gas-phase ligand exchange TiCpCl3 + Al(CH3)3 → Ti(CH3)CpCl2 + Al(CH3)2Cl by ωB97M-V//ωB97X-D3(BJ) (remark: not checked against measurements) => TS enthalpy at 298 K relative to separated reactants (singlet pathway, step 1 of 2) -3.4 kJ/mol
gaseous [AlMe2(NEt2)]2 by PBE0-D3(BJ) => distance from the central Al to the ligand C atom 1.970 Å, minimum Al-N distance from the central atom to a ligand 1.971 Å, longest Al–N distance from central atom to ligand 1.982 Å, partial charge on the central Al from IAO population analysis 1.07 e, QTAIM atomic charge q(Al) at the central atom 2.38 e, distance between the two central atoms 2.778 Å